Simulation summary

crystal & symmetry & case & functional & remark & result \\
\hline
one F atom on free-standing graphene with a divacancy whose 4 rim atoms each carry one H & - & at the transition state for passing through & r2SCAN+rVV10 & the highest hop lies on one face, not in the crossing & perpendicular distance to the sheet mid-plane 1.45 Å; Bader charge q on the F atom -0.64 e; μ_F (PAW sphere) 0.09 μ_B; shortest distance between the guest F and the H atoms of the sheet 1.78 Å; shortest distance between the guest F and the C atoms of the sheet 2.06 Å; greatest distance by which a membrane atom is displaced 1.41 Å \\
β-Si3N4 & P63/m & Hf on Si's site, charge -2, no free-carrier scattering, 1e20 defects/cm³ & HSE06 (partly with r2SCAN force constants) + T-matrix and Boltzmann transport & the same calculation in r2SCAN missed its lab check on dopants that give free carriers; the defect's scattering is probably a little low; this method makes the pure crystal's conductivity far too high & average phonon-defect relaxation rate 1/τ at 2 THz, force-constant change only 1.6 ns⁻¹; average phonon-defect relaxation rate 1/τ at 3 THz, force-constant change only 34 ns⁻¹; average phonon-defect relaxation rate 1/τ at 4 THz, force-constant change only 57 ns⁻¹; average phonon-defect relaxation rate 1/τ at 6 THz, force-constant change only 250 ns⁻¹; average phonon-defect relaxation rate 1/τ at 8 THz, force-constant change only 200 ns⁻¹; average phonon-defect relaxation rate 1/τ at 12 THz, force-constant change only 180 ns⁻¹ \\
anatase TiO2 & I41/amd, No. 141 & vanadium atom occupying a titanium lattice site, charge 0, spin 1/2, about Cs symmetry, nucleus: Ti with 6 O at 1.90 to 1.99 Å, 3.77 Å from the atom with the most spin, mean of 2 alike & HSE06 hybrid DFT & - & Voronoi atomic spin population ρ 0.005 electrons; d contribution to the site's PAW-sphere spin magnetisation 0.005 electrons \\
α-quartz SiO2 & - & magnesium–phosphorus defect pair (Mg_Si–P_Si), spin magnetic moments of 1 and 0 μB in charge states -2 and -3, respectively & HISS & one charge is never the lowest (negative U); the pair isn't bound at some charges; an unsure charge correction; one vibration describes it poorly; such barriers missed their lab check, and real ones can be far lower & classical electron capture barrier at charge -2 from the configuration coordinate diagram 0.50 eV; Marcus electron-capture barrier, q = -2 0.20 eV; Marcus-theory energy barrier to hole capture, initial charge -3 1.57 eV \\
OH⁻ cleavage of the Si–H bond of SiH2(NH2)–H in water, a hydrogen-rich nitride or polysilazane cluster model & - & plus 3 explicit H2O, etchant conc. 1 M, proceeding associatively on a path other than the lowest found & PBE0-D3(BJ)/SMD//B3LYP-D4 & this method missed its lab check & largest free energy barrier at 25 °C measured from the reactants or any preceding minimum 56.7 kJ mol⁻¹ \\
atomic H adsorbed on Si-terminated NiSi2(111) precovered with 5.2 H per nm² & - & 1.15 nm² of surface per periodic cell & rev-vdW-DF2 & - & Bader charge on the adsorbate (net) -0.60 e; adsorption-induced work function change 0.00 eV; highest harmonic wavenumber of the adsorbate 2032 cm-1 \\
amorphous Ga-Zn oxide (Ga:Zn = 1:1) & - & Ga atom (bonded to 4 O; 2.52 Å from the defect) at an O vacancy holding two H (charge +2; as one H on metal and a hydroxyl; the missing O was bonded to 2 Ga and 1 Zn; nearest metals Ga at 1.9 Å, Ga at 1.9 Å, Ga at 3.5 Å, Zn at 3.8 Å and Ga at 3.8 Å) & HSE06 on r2SCAN geometries & such values missed their lab check; a learned potential made the glass; includes a lasting rearrangement of the glass; the sign means little, as η is near 1 & nuclear quadrupole coupling constant C_Q of ⁷¹Ga -26.3 MHz \\
diamond (C) & - & beryllium–silicon defect pair (Be_C–Si_C), charge -1, spin 1/2, about C3v symmetry, nucleus: C with 3 C at 1.51 to 1.53 Å and 1 Be at 1.61 Å, 2.51 Å from the atom with the most spin, mean of 3 alike & DD-PBE0 on HSE06 geometries & - & ¹³C isotropic hyperfine parameter a_iso 17.2 MHz; dipolar ¹³C hyperfine coupling constant T (A∥ = a_iso + 2T) 7.65 MHz; Voronoi atomic spin population ρ 0.061 electrons \\
α-Al2O3 & R-3c, No. 167 & hafnium–vacancy defect pair (Hf_Al–V_Al), charge +2, spin 2, about C1 symmetry, nucleus: Al with 6 O at 1.82 to 1.95 Å, 1.95 Å from the atom with the most spin, mean of 2 alike & DD-PBE0 on HSE06 geometries & the ground state is unsure & ²⁷Al quadrupolar coupling constant -3.16 MHz; Voronoi atomic spin population ρ -0.010 electrons \\
monolayer WS2 & - & etch step F2(g) → 2 F (together on 1 S) (F2 breaking its F-F bond), computational cell spanning 1.39 nm² in the surface plane & HSE06-D3(BJ)//r2SCAN+rVV10 & its k-points omit Γ, so the gap may be too wide & computed pre-reaction bandgap of the thin slab with surface states 2.49 eV; slab valence band maximum (VBM) including surface states, relative to vacuum, before reaction -6.18 eV; LUMO level of the slab before the etch step (E_vac = 0) -3.69 eV; computed thin-slab energy gap with the products still on the surface, taking surface states into account 2.16 eV \\
wurtzite GaN & P63mc & Al on Ga's site next to Sn on Ga's site, charge +1, atom: Al with 4 N at 1.87 to 1.91 Å, part of the defect & PBEsol ΔSCF on r2SCAN geometries & such values missed their lab check, which had only other elements & Al 2p XPS chemical shift vs. Al on the Ga site (q = 0) 0.42 eV \\
Ga2O3 in the amorphous state & - & O atom (bonded to 3 Ga; 2.68 Å from the defect) at an O vacancy holding two H (charge +2; as one H on metal and a hydroxyl; the missing O was bonded to 3 Ga; nearest metals Ga at 1.9 Å, Ga at 2.3 Å, Ga at 2.5 Å, Ga at 2.7 Å and Ga at 2.9 Å) & r2SCAN meta-GGA & such values missed their lab check; a learned potential made the glass & ¹⁷O C_Q 5.36 MHz; electric-field-gradient (EFG) asymmetry η 0.47 \\
monoclinic ZrO2 & P21/c & Sb on Zr's site, net spin 0 μB at charge +1 and 1 μB at charge 0 & r2SCAN meta-GGA & one charge is never the lowest (negative U); such values missed their lab check & structural relaxation energy of the q = +1 state from the atomic positions of the q = 0 state 1.28 eV; HR factor, q = +1, starting at the q = 0 geometry 25; effective phonon energy ħΩ in charge state +1, along the +1/0 configuration coordinate 46 meV; structural relaxation energy of the q = 0 state from the atomic positions of the q = +1 state 1.19 eV; HR factor, q = 0, starting at the q = +1 geometry 26; effective phonon energy ħΩ in charge state 0, along the +1/0 configuration coordinate 40 meV \\
reactant complex of the gas-phase protolysis NbH3Cp2 + HCOOH → NbH2(HCOO)Cp2 + H2 & - & spin singlet & ωB97X-D3(BJ) & - & hydrogen–hydrogen distance for the bond formed by the reaction 1.55 Å; MBO(H–H) for the bond made in the reaction 0.10 \\
non-crystalline In-Ga oxide of metal composition In:Ga = 1:2 & - & O atom (bonded to 1 In and 2 Ga at 1.85 to 2.23 Å), pristine structure from quench run 7 & r2SCAN with semicore states & such values missed their lab check; a learned potential made the glass & ¹⁷O C_Q -5.13 MHz \\
clean InAs (110) & - & reaction GaCl3(g) → GaCl2* + Cl* (dissociative adsorption; GaCl2 goes to the As atom and Cl to the In atom) at two bonded surface atoms (bare In and bare As), cell cross-section 1.57 nm² parallel to the surface & r2SCAN+rVV10 & this method missed its lab check on barriers & Ea from the adsorbed state 0.87 eV; apparent activation energy (TS relative to the separated reactants) -1.44 eV; ΔE‡_rev 0.33 eV \\
interstitial Ag near the interface of amorphous HfO2 on amorphous InGaZn4O7 & - & 3.7 Å into the amorphous InGaZn4O7 from interface 2, bonded to 4 O at charge +5, bonded to 3 O + 3 Zn at charge +1 & HSE06 hybrid DFT & one site in one model; a metastable level; the glass itself may hold the carrier; includes a wider rearrangement of the stack; involves a charge at which the stack's own anions bond to each other; the defect moves or rebonds away from this site; its depth differs with its charge; includes rebonding & offset ΔQ of the potential energy minima in the configuration coordinate diagram, +3/+2 23.8 amu^½ Å \\
CH3CH(CH2)CH3 adsorbed on Al-terminated θ-CuAl2(001) precovered with 2.7 (Cp) per nm² & - & 1.83 nm² of surface per periodic cell & rev-vdW-DF2 & the layer rearranges into a higher form than its reference, and a lower one may exist & Bader charge on the adsorbate (net) -0.71 e; adsorption-induced work function change 0.13 eV; highest harmonic wavenumber of the adsorbate 2999 cm-1 \\
Si(111), with one Cl on each top Si atom & - & surface Si atom (bonded to 3 Si, and to C of the adsorbate; 2.0 Å below the adsorbate-free surface's top heavy atom) beside reacted CF2 (turned into CClF2 (with Cl from the slab, on Si)), coverage 0.87 per nm² & PBEsol ΔSCF on r2SCAN+rVV10 geometries & other products may be lower & binding energy Eb of the silicon 2p3/2 level with respect to the vacuum level of the surface without adsorbates (calibrated to one measured line) 105.40 eV; EB(Si 2p3/2) − EB(substrate Si 2p3/2) 0.26 eV \\
wurtzite AlN with Li on 8.33% of the cation sites and Si on 16.7% of the cation sites & - & stress-free, one quasi-random Al36Si8Li4N48 cell, uniform polarization reversal through the layered hexagonal structure & r2SCAN meta-GGA & not checked against measurements & polarisation switching barrier 268.7 meV per formula unit; energy difference between the reversed and initial states at fixed dopant positions -2.9 meV per formula unit; ½ΔP on switching, c-axis component 139.3 μC cm⁻² \\
gaseous LaH(iPr)2 & - & name: hydridodiisopropyllanthanum & binary-encounter-Bethe (BEB) theory on G0W0 levels//ωB97X-D3(BJ) & not checked against measurements & peak total electron-impact ionisation cross-section 26.4 Å²; electron energy at the ionization cross section maximum 66 eV \\
SiH3CH3* scission to SiH2CH3* + H* on Si-terminated CoSi2 (111) precovered by 3.4 C5H4Et (EtCp) nm⁻² & - & 1.49 nm² of surface per periodic cell & rev-vdW-DF2 & this method missed its lab check on clean surfaces' barriers; the layer has a lower arrangement that the search missed; the barrier may be too high, as the path starts above the reactants' lowest state; the clean surface's cell may differ in width; it binds differently on the clean surface & change in transition-state energy from the clean surface, with both energies relative to the gas 1.01 eV \\
GaP & - & zirconium atom occupying a gallium lattice site (Zr_Ga), charge -1, spin 1, about Td symmetry, nucleus: P with 4 Ga at 2.35 to 2.36 Å, 5.98 Å from the atom with the most spin, mean of 12 alike & HSE06 hybrid DFT & - & Voronoi atomic spin population ρ 0.006 electrons; local p-channel spin population (PAW-sphere projection) 0.002 electrons \\
Ba-substituted Pbca HfO2 (antipolar orthorhombic), Ba/(all cations) = 6.25%, compensating O vacancy site fraction = 3.12% & - & film constrained in plane to the (001) net of the polar phase, biaxially strained by -2%, own lowest-energy orientation, alloy modeled by one Hf30Ba2O62 SQS & HSE06 on r2SCAN+rVV10 geometries & not checked against measurements & relative energy with respect to the ferroelectric Pca2_1 film -62.1 meV per formula unit \\